Computed values

r²SCAN run on AlCu2Ca (No. 166) finished: net moment = 0.00 μB/atom
r²SCAN run on CaHfO3 (calcium hafnate) (No. 161) finished: density = 6.81 g/cm³, energy above competing phases = 16 meV/atom, cohesive energy = 7.03 eV/atom